the gas-phase protolysis Sn(CH3O)(CH3)3 + CH3OH → Sn(CH3O)2(CH3)2 + CH4 / transition-state theory with Eckart tunneling on r2SCAN-D4//ωB97X-D3(BJ) (remark: the same calculation in ωB97M-V missed its lab check on rates) / log10 of the rate constant in cm³ molecule⁻¹ s⁻¹ (100 °C, high-pressure limit) -27.7 / log10 of the rate constant in cm³ molecule⁻¹ s⁻¹ (200 °C, high-pressure limit) -25.0 / log10 of the rate constant in cm³ molecule⁻¹ s⁻¹ (300 °C, high-pressure limit) -23.2 / log10 of the rate constant in cm³ molecule⁻¹ s⁻¹ (400 °C, high-pressure limit) -21.8
the gas-phase abstraction SiH(N(CH3)2)3 + NH2 → SiH(N(CH2)(CH3))(N(CH3)2)2 + NH3 / transition-state theory with Eckart tunneling on ωB97M-V//ωB97X-D3(BJ) / log10 of the rate constant in cm³ molecule⁻¹ s⁻¹ (100 °C, high-pressure limit) -14.8 / log10 of the rate constant in cm³ molecule⁻¹ s⁻¹ (200 °C, high-pressure limit) -14.4 / log10 of the rate constant in cm³ molecule⁻¹ s⁻¹ (300 °C, high-pressure limit) -14.2 / log10 of the rate constant in cm³ molecule⁻¹ s⁻¹ (400 °C, high-pressure limit) -13.9
gas-phase reaction Sc(N(CH₃)₂)3 + H → Sc(CH₃NCH₂)(N(CH₃)₂)2 + H₂ / transition-state theory with Eckart tunneling on ωB97M-V//ωB97X-D3(BJ) (remark: not checked against measurements; in ωB97M-V at 300 °C it's limited by collisions, so only an upper bound; overstated, as the saddle lies below the reactants) / log10 of the rate constant in cm³ molecule⁻¹ s⁻¹ (100 °C, high-pressure limit) -8.7 / log10 of the rate constant in cm³ molecule⁻¹ s⁻¹ (200 °C, high-pressure limit) -8.7 / log10 of the rate constant in cm³ molecule⁻¹ s⁻¹ (300 °C, high-pressure limit) -8.8 / log10 of the rate constant in cm³ molecule⁻¹ s⁻¹ (400 °C, high-pressure limit) -8.9
gas-phase protolysis ScCp2Cl + HCOOH → Sc(HCOO)Cp2 + HCl / transition-state theory with Eckart tunneling on r2SCAN-D4//ωB97X-D3(BJ) (remark: the same calculation in ωB97M-V missed its lab check on rates; overstated, as the saddle lies below the reactants) / log10 of the rate constant in cm³ molecule⁻¹ s⁻¹ (100 °C, high-pressure limit) -11.2 / log10 of the rate constant in cm³ molecule⁻¹ s⁻¹ (200 °C, high-pressure limit) -12.1 / log10 of the rate constant in cm³ molecule⁻¹ s⁻¹ (300 °C, high-pressure limit) -12.6 / log10 of the rate constant in cm³ molecule⁻¹ s⁻¹ (400 °C, high-pressure limit) -13.0
gas-phase formation of MoO₂(SiCl₃)I and SiCl₃I from MoO₂I₂ and Si₂Cl₆ by silylation / transition-state theory with Eckart tunneling on PBE0-D3(BJ)//ωB97X-D3(BJ) (remark: not checked against measurements; a lower saddle may exist) / log10 of the rate constant in cm³ molecule⁻¹ s⁻¹ (100 °C, high-pressure limit) -47.5 / log10 of the rate constant in cm³ molecule⁻¹ s⁻¹ (200 °C, high-pressure limit) -40.9 / log10 of the rate constant in cm³ molecule⁻¹ s⁻¹ (300 °C, high-pressure limit) -36.6 / log10 of the rate constant in cm³ molecule⁻¹ s⁻¹ (400 °C, high-pressure limit) -33.5
gas-phase reaction AlH(CH₃)₂ + H₂O₂ → AlH(CH₃)(OOH) + CH₄ / transition-state theory with Eckart tunneling on CCSD(T)//ωB97X-D3(BJ) (remark: the same calculation in ωB97M-V missed its lab check on rates; overstated, as the saddle lies below the reactants) / log10 of the rate constant in cm³ molecule⁻¹ s⁻¹ (100 °C, high-pressure limit) -14.3 / log10 of the rate constant in cm³ molecule⁻¹ s⁻¹ (200 °C, high-pressure limit) -14.2 / log10 of the rate constant in cm³ molecule⁻¹ s⁻¹ (300 °C, high-pressure limit) -14.1 / log10 of the rate constant in cm³ molecule⁻¹ s⁻¹ (400 °C, high-pressure limit) -14.1
gas-phase ligand exchange Ru(MeCp)2 + AlCl3 → Ru(MeCp)Cl + Al(MeCp)Cl2 / transition-state theory with Eckart tunneling on r2SCAN-D4//ωB97X-D3(BJ) (remark: not checked against measurements; in ωB97M-V at 300 °C it's limited by the products' separation, so only an upper bound) / log10 of the rate constant in cm³ molecule⁻¹ s⁻¹ (100 °C, high-pressure limit) -39.4 / log10 of the rate constant in cm³ molecule⁻¹ s⁻¹ (200 °C, high-pressure limit) -32.7 / log10 of the rate constant in cm³ molecule⁻¹ s⁻¹ (300 °C, high-pressure limit) -28.3 / log10 of the rate constant in cm³ molecule⁻¹ s⁻¹ (400 °C, high-pressure limit) -25.2
gas-phase reaction HfH₂(CH₃O)₂ + H₂ → HfH₃(CH₃O) + CH₃OH / transition-state theory with Eckart tunneling on CCSD(T)//ωB97X-D3(BJ) (remark: the same calculation in ωB97M-V missed its lab check on rates; in ωB97M-V at 300 °C it's limited by the products' separation, so only an upper bound; its basis overbinds saddles with such heavy atoms, so the barrier is probably too low) / log10 of the rate constant in cm³ molecule⁻¹ s⁻¹ (100 °C, high-pressure limit) -36.7 / log10 of the rate constant in cm³ molecule⁻¹ s⁻¹ (200 °C, high-pressure limit) -30.6 / log10 of the rate constant in cm³ molecule⁻¹ s⁻¹ (300 °C, high-pressure limit) -26.7 / log10 of the rate constant in cm³ molecule⁻¹ s⁻¹ (400 °C, high-pressure limit) -24.2
ligand redistribution Al(C₂H₅)(CH₃)Cl(g) + Zn(C₂H₅)₂(g) → Al(C₂H₅)₂Cl(g) + Zn(C₂H₅)(CH₃)(g) / transition-state theory with Eckart tunneling on PBE0-D3(BJ)//ωB97X-D3(BJ) (remark: not checked against measurements; overstated, as the saddle lies below the reactants) / log10 of the rate constant in cm³ molecule⁻¹ s⁻¹ (100 °C, high-pressure limit) -9.8 / log10 of the rate constant in cm³ molecule⁻¹ s⁻¹ (200 °C, high-pressure limit) -10.1 / log10 of the rate constant in cm³ molecule⁻¹ s⁻¹ (300 °C, high-pressure limit) -11.0 / log10 of the rate constant in cm³ molecule⁻¹ s⁻¹ (400 °C, high-pressure limit) -11.7
gas-phase oxidative addition CuCp + SiH4 → CuH(SiH3)Cp / transition-state theory with Eckart tunneling on CCSD(T)//ωB97X-D3(BJ) (remark: the same calculation in ωB97M-V missed its lab check on rates; a large T1 diagnostic; part of the path wasn't followed, so the barrier may be higher; needs a change of spin, so may be far slower; may be far slower at low pressure; a path in another spin may be far faster; its basis overbinds saddles with such heavy atoms, so the barrier is probably too low) / log10 of the rate constant in cm³ molecule⁻¹ s⁻¹ (100 °C, triplet path, high-pressure limit) -40.8 / log10 of the rate constant in cm³ molecule⁻¹ s⁻¹ (200 °C, triplet path, high-pressure limit) -34.5 / log10 of the rate constant in cm³ molecule⁻¹ s⁻¹ (300 °C, triplet path, high-pressure limit) -30.4 / log10 of the rate constant in cm³ molecule⁻¹ s⁻¹ (400 °C, triplet path, high-pressure limit) -27.4
the gas-phase reaction Hf(N(CH3)2)3Cp + Si(NH2)4 → Hf(N(CH3)2)3(NH2) + Si(NH2)3(cyclo[CHCHCHCHCH]), second reactant: a molecular model of an amino group; surface modeled: silicon nitride / transition-state theory with Eckart tunneling on ωB97M-V//ωB97X-D3(BJ) (remark: not checked against measurements; another of the model's groups binds in the highest saddle, which may lie too low) / log10 of the rate constant in cm³ molecule⁻¹ s⁻¹ (100 °C, high-pressure limit) -29.2 / log10 of the rate constant in cm³ molecule⁻¹ s⁻¹ (200 °C, high-pressure limit) -26.7 / log10 of the rate constant in cm³ molecule⁻¹ s⁻¹ (300 °C, high-pressure limit) -25.1 / log10 of the rate constant in cm³ molecule⁻¹ s⁻¹ (400 °C, high-pressure limit) -24.0
gas-phase ligand exchange MoH2(EtCp)2 + Zn(C2H5)2 → MoH(C2H5)(EtCp)2 + ZnH(C2H5) / transition-state theory with Eckart tunneling on ωB97M-V//ωB97X-D3(BJ) (remark: not checked against measurements) / log10 of the rate constant in cm³ molecule⁻¹ s⁻¹ (100 °C, high-pressure limit) -43.0 / log10 of the rate constant in cm³ molecule⁻¹ s⁻¹ (200 °C, high-pressure limit) -37.4 / log10 of the rate constant in cm³ molecule⁻¹ s⁻¹ (300 °C, high-pressure limit) -33.7 / log10 of the rate constant in cm³ molecule⁻¹ s⁻¹ (400 °C, high-pressure limit) -31.1
the gas-phase silylation CuI + SiH2Cl2 → Cu(SiHCl2) + HI / transition-state theory with Eckart tunneling on r2SCAN-D4//ωB97X-D3(BJ) (remark: not checked against measurements) / log10 of the rate constant in cm³ molecule⁻¹ s⁻¹ (100 °C, high-pressure limit) -21.5 / log10 of the rate constant in cm³ molecule⁻¹ s⁻¹ (200 °C, high-pressure limit) -18.9 / log10 of the rate constant in cm³ molecule⁻¹ s⁻¹ (300 °C, high-pressure limit) -17.2 / log10 of the rate constant in cm³ molecule⁻¹ s⁻¹ (400 °C, high-pressure limit) -16.0
gas-phase reaction Pt(CH₃)Cl(CO)₂ + HCl → PtCl₂(CO)₂ + CH₄ / transition-state theory with Eckart tunneling on ωB97M-V//ωB97X-D3(BJ) (remark: this method missed its lab check on rates) / log10 of the rate constant in cm³ molecule⁻¹ s⁻¹ (100 °C, high-pressure limit) -31.6 / log10 of the rate constant in cm³ molecule⁻¹ s⁻¹ (200 °C, high-pressure limit) -27.7 / log10 of the rate constant in cm³ molecule⁻¹ s⁻¹ (300 °C, high-pressure limit) -25.1 / log10 of the rate constant in cm³ molecule⁻¹ s⁻¹ (400 °C, high-pressure limit) -23.3
ligand redistribution Pt(CH₂CHCH₂)₂(g) + Ga(CH₃)₃(g) → Pt(CH₂CHCH₂)(CH₃)(g) + Ga(CH₂CHCH₂)(CH₃)₂(g) / transition-state theory with Eckart tunneling on r2SCAN-D4//ωB97X-D3(BJ) (remark: not checked against measurements; a lower saddle may exist) / log10 of the rate constant in cm³ molecule⁻¹ s⁻¹ (100 °C, high-pressure limit) -24.1 / log10 of the rate constant in cm³ molecule⁻¹ s⁻¹ (200 °C, high-pressure limit) -20.6 / log10 of the rate constant in cm³ molecule⁻¹ s⁻¹ (300 °C, high-pressure limit) -19.1 / log10 of the rate constant in cm³ molecule⁻¹ s⁻¹ (400 °C, high-pressure limit) -18.5
the gas-phase protolysis AlH(CH3)2 + CH3CH(CH3)OH → Al(CH3CH(CH3)O)(CH3)2 + H2 / transition-state theory with Eckart tunneling on PW6B95-D3(BJ)//ωB97X-D3(BJ) (remark: the same calculation in ωB97M-V missed its lab check on rates; overstated, as the saddle lies below the reactants) / log10 of the rate constant in cm³ molecule⁻¹ s⁻¹ (100 °C, high-pressure limit) -10.7 / log10 of the rate constant in cm³ molecule⁻¹ s⁻¹ (200 °C, high-pressure limit) -11.6 / log10 of the rate constant in cm³ molecule⁻¹ s⁻¹ (300 °C, high-pressure limit) -12.2 / log10 of the rate constant in cm³ molecule⁻¹ s⁻¹ (400 °C, high-pressure limit) -12.7